Simulation summary

[Stillinger-Weber (force field)] Hg₂Zn₃S₂Te₃ (#160): elastic constant C44 = 20.89 GPa, Poisson's ratio (Hill average) = 0.344, longitudinal speed of sound in a polycrystal = 3.852 km/s, transverse speed of sound in a polycrystal = 1.879 km/s, elastic Debye temperature = 210.3 K
[PET-OMat-S (machine-learned potential)] LuSc₃B₈ (#191): elastic constant C44 = 181.6 GPa, highest zone-centre vibration of the computed cell = 767.3 cm⁻¹, energy of mixing from ScB2 and LuB2 in the P6/mmm structure = 8.829 meV/atom, Poisson's ratio (Hill average) = 0.105, longitudinal speed of sound in a polycrystal = 8.941 km/s, transverse speed of sound in a polycrystal = 5.941 km/s
[PET-OMAD-S (machine-learned potential)] AgBiSTe (#160): elastic constant C44 = 26.65 GPa, Poisson's ratio (Hill average) = 0.313, longitudinal speed of sound in a polycrystal = 3.345 km/s, transverse speed of sound in a polycrystal = 1.746 km/s, elastic Debye temperature = 200.3 K
[PET-MAD-S 1.6 (machine-learned potential)] B4AlP3As2 (R3m): elastic constant C44 = 86.42 GPa, Poisson's ratio (Hill average) = 0.176, Vickers hardness (empirical estimate) = 15.18 GPa, longitudinal speed of sound in a polycrystal = 8.303 km/s, transverse speed of sound in a polycrystal = 5.204 km/s, elastic Debye temperature = 708.0 K
[DFT (PBEsol)] ordered Hg₀.₅Zn₀.₅Se (#156): elastic constant C44 = 16.28 GPa, Poisson's ratio (Hill average) = 0.350, longitudinal speed of sound in a polycrystal = 3.416 km/s, transverse speed of sound in a polycrystal = 1.639 km/s, elastic Debye temperature = 186.4 K
[DFT (PBEsol)] Mg₂Ni (#140): elastic constant C44 = 32.59 GPa, Drude plasma energy (mean over directions) = 4.444 eV, Drude plasma energy (in the basal plane) = 4.805 eV, Drude plasma energy (along c) = 3.618 eV, resistivity times mean free path, ρλ (mean over directions) = 14.92 10⁻¹⁶ Ω m², resistivity times mean free path, ρλ (in the basal plane) = 12.94 10⁻¹⁶ Ω m²
[DFT (PBEsol)] Ga2Al2P3Sb (R3m): elastic constant C44 = 35.57 GPa, Poisson's ratio (Hill average) = 0.269, Vickers hardness (empirical estimate) = 5.952 GPa, longitudinal speed of sound in a polycrystal = 5.729 km/s, transverse speed of sound in a polycrystal = 3.220 km/s, elastic Debye temperature = 379.1 K
[PET-OMAD-S (machine-learned potential)] K₂Ag₂SeTe (#187): elastic constant C44 = 11.27 GPa, Poisson's ratio (Hill average) = 0.264, longitudinal speed of sound in a polycrystal = 3.106 km/s, transverse speed of sound in a polycrystal = 1.760 km/s, elastic Debye temperature = 189.8 K
[MACE-MPA-0 (machine-learned potential)] TaTi₂C₂N (#156): elastic constant C44 = 192.4 GPa, Poisson's ratio (Hill average) = 0.236, longitudinal speed of sound in a polycrystal = 7.934 km/s, transverse speed of sound in a polycrystal = 4.666 km/s, elastic Debye temperature = 706.7 K
[MACE-MPA-0 (machine-learned potential)] FePt₄ (#87): elastic constant C44 = 116.3 GPa, Poisson's ratio (Hill average) = 0.342, longitudinal speed of sound in a polycrystal = 4.388 km/s, transverse speed of sound in a polycrystal = 2.148 km/s, elastic Debye temperature = 290.9 K
[PET-OMAD-S (machine-learned potential)] In4Ga3Sb7 (R3m): elastic constant C44 = 20.17 GPa, Poisson's ratio (Hill average) = 0.284, Vickers hardness (empirical estimate) = 3.383 GPa, longitudinal speed of sound in a polycrystal = 3.629 km/s, transverse speed of sound in a polycrystal = 1.993 km/s, elastic Debye temperature = 208.4 K
[MACE-MPA-0 (machine-learned potential)] WCu₅ (#155): elastic constant C44 = 43.15 GPa, Poisson's ratio (Hill average) = 0.367, longitudinal speed of sound in a polycrystal = 4.823 km/s, transverse speed of sound in a polycrystal = 2.209 km/s, elastic Debye temperature = 318.1 K
[optB88-vdW] NiInGe (#216): elastic constant C44 = 21.94 GPa, Poisson's ratio (Hill average) = 0.360, longitudinal speed of sound in a polycrystal = 4.068 km/s, transverse speed of sound in a polycrystal = 1.904 km/s, elastic Debye temperature = 242.6 K
[PET-MAD-S 1.6 (machine-learned potential)] Ta₂Nb₂C₃ (#160): elastic constant C44 = 104.2 GPa, Poisson's ratio (Hill average) = 0.280, longitudinal speed of sound in a polycrystal = 6.065 km/s, transverse speed of sound in a polycrystal = 3.351 km/s, elastic Debye temperature = 479.8 K
[Stillinger-Weber (force field)] ordered ZnSe₀.₈Te₀.₂ (#160): elastic constant C44 = 24.48 GPa, Poisson's ratio (Hill average) = 0.315, longitudinal speed of sound in a polycrystal = 4.673 km/s, transverse speed of sound in a polycrystal = 2.429 km/s, elastic Debye temperature = 280.5 K
[MACE-MPA-0 (machine-learned potential)] Sr₂AuAs (#160): elastic constant C44 = 12.27 GPa, Poisson's ratio (Hill average) = 0.335, longitudinal speed of sound in a polycrystal = 3.002 km/s, transverse speed of sound in a polycrystal = 1.496 km/s, elastic Debye temperature = 155.6 K
[PET-OMat-S (machine-learned potential)] Zr6GaZn (P-6m2): elastic constant C44 = 50.06 GPa, Poisson's ratio (Hill average) = 0.316, longitudinal speed of sound in a polycrystal = 4.675 km/s, transverse speed of sound in a polycrystal = 2.424 km/s, elastic Debye temperature = 293.7 K
[PET-OMat-S (machine-learned potential)] B2NP (P-4m2): elastic constant C44 = 212.3 GPa, Poisson's ratio (Hill average) = 0.159, Vickers hardness (empirical estimate) = 29.36 GPa, longitudinal speed of sound in a polycrystal = 12.24 km/s, transverse speed of sound in a polycrystal = 7.793 km/s, elastic Debye temperature = 1243 K
[DFT (PBEsol)] ordered Mg₀.₅Cd₀.₅Cu (#225): elastic constant C44 = 73.21 GPa, Poisson's ratio (Hill average) = 0.338
[DFT (PBEsol)] In₃AlAs₂Bi₂ (#156): elastic constant C44 = 14.47 GPa, Poisson's ratio (Hill average) = 0.334, longitudinal speed of sound in a polycrystal = 3.276 km/s, transverse speed of sound in a polycrystal = 1.637 km/s, elastic Debye temperature = 173.5 K
[PET-OMAD-S (machine-learned potential)] Cd₃HgSeTe₃ (#160): elastic constant C44 = 11.58 GPa, Poisson's ratio (Hill average) = 0.353, longitudinal speed of sound in a polycrystal = 3.087 km/s, transverse speed of sound in a polycrystal = 1.471 km/s, elastic Debye temperature = 153.9 K
[PET-OMAD-S (machine-learned potential)] ordered Cd₀.₈Mg₀.₂Se (#119): elastic constant C44 = 20.55 GPa, Poisson's ratio (Hill average) = 0.371, longitudinal speed of sound in a polycrystal = 3.623 km/s, transverse speed of sound in a polycrystal = 1.639 km/s, elastic Debye temperature = 181.7 K
[PET-OMat-S (machine-learned potential)] Ti₅Ni₃ (#123): elastic constant C44 = 68.13 GPa, Poisson's ratio (Hill average) = 0.348, longitudinal speed of sound in a polycrystal = 5.742 km/s, transverse speed of sound in a polycrystal = 2.769 km/s, elastic Debye temperature = 380.8 K
[GFN1-xTB (tight binding)] Si₃Ge₂Sn (#119): elastic constant C44 = 37.52 GPa, Poisson's ratio (Hill average) = 0.311, Vickers hardness (empirical estimate) = 5.058 GPa, longitudinal speed of sound in a polycrystal = 5.526 km/s, transverse speed of sound in a polycrystal = 2.892 km/s, elastic Debye temperature = 333.6 K